According to DFT (r2SCAN), RbBaPO4 [Pnma] (at 300 K) has a lattice thermal conductivity along the a axis of 1.3 W m⁻¹ K⁻¹, a lattice thermal conductivity κ_l in the b direction of 1.2 W m⁻¹ K⁻¹ and a lattice thermal conductivity along the c axis of 1.0 W m⁻¹ K⁻¹.

At the DFT (r2SCAN) level, ZnYPO [R-3m, rhombohedral] shows an isochoric specific heat capacity (298 K) of 0.432 kJ/(kg K).

At the HSE06 + SOC level, holes in Sr3MoO6 [C2/m] shows a largest ratio of power factor to scattering time at 300 K of 14 ×10¹⁰ W/(m K² s), a largest ratio of power factor to scattering time at 600 K of 27 ×10¹⁰ W/(m K² s) and a largest ratio of power factor to scattering time at 900 K of 30 ×10¹⁰ W/(m K² s).

At the DFT (r2SCAN) level, V2Ba3Li2O7Cl4 [C2/m, monoclinic] (remark: without LO-TO splitting) shows a maximum zone-center phonon frequency (no LO-TO splitting) of 951 cm-1.

At the DFT (r2SCAN) level, SnNa3Si3O9F [C2/m, monoclinic] (for T = 600 K) shows a cubic anharmonic force as a percentage of the harmonic force at classical thermal displacements of 21, a four-phonon share of heat-carrying phonon scattering in per cent of 30 and a wave-like tunneling share of κ_L in percent of 47.

At the HSE06 + SOC level, electrons in Ca5MgSe6 [C2/m] shows a largest ratio of power factor to scattering time at 300 K of 10 ×10¹⁰ W/(m K² s), a largest ratio of power factor to scattering time at 600 K of 28 ×10¹⁰ W/(m K² s) and a largest ratio of power factor to scattering time at 900 K of 48 ×10¹⁰ W/(m K² s).

According to HSE06 + SOC, n-type conduction in Sn2MgO3 [Pnma, orthorhombic] has a Seebeck coefficient S at T = 300 K and doping concentration 1e+18 cm⁻³ of -436 μV K⁻¹, a Seebeck coefficient S at T = 300 K and doping concentration 1e+19 cm⁻³ of -243 μV K⁻¹, a Seebeck coefficient S at T = 300 K and doping concentration 1e+20 cm⁻³ of -89 μV K⁻¹ and a Seebeck coefficient S at T = 300 K and doping concentration 1e+21 cm⁻³ of -45 μV K⁻¹.

At the r2SCAN+U level, cesium hexabromouranate(IV) [Fm-3m, cubic] (remark: without LO-TO splitting) shows a maximum zone-center phonon frequency (no LO-TO splitting) of 189 cm-1. As measured, it has a highest zone-centre phonon of 197 cm⁻¹ (A1g mode).

According to r2SCAN+rVV10, Ba4GeP4 [P-43n, cubic] has an isochoric specific heat capacity (298 K) of 0.285 kJ/(kg K).

According to HSE06 + SOC, p-type conduction in LBO (lithium triborate) (remark: The holes are so heavy that they may hop rather than move in bands, which the calculation assumes) has a Seebeck coefficient S at T = 600 K and doping concentration 1e+18 cm⁻³ of 766 μV K⁻¹, a Seebeck coefficient S at T = 600 K and doping concentration 1e+19 cm⁻³ of 568 μV K⁻¹, a Seebeck coefficient S at T = 600 K and doping concentration 1e+20 cm⁻³ of 370 μV K⁻¹ and a Seebeck coefficient S at T = 600 K and doping concentration 1e+21 cm⁻³ of 176 μV K⁻¹.

At the r2SCAN+U and HSE06 level, MnPtTeO6 [P-31c] shows a wavenumber ν̃ of the most intense IR line of 521 cm-1, an intensity of the strongest IR band of 2988 km/mol, a total intensity of the IR-active modes of 5003 km/mol and a highest polar LO phonon frequency of 684 cm-1.

According to DFT (r2SCAN), RbLuS2O8 [P2/c, monoclinic] has an enthalpy of formation of -2.2 eV atom⁻¹.